Simulation summary

Within PBEsol, the (100) surface of Sc5SnTe5 in C2/m (12.2 Å film) is found to have a density of states within about 0.2 eV of the Fermi energy of 0.362 states/eV per atom.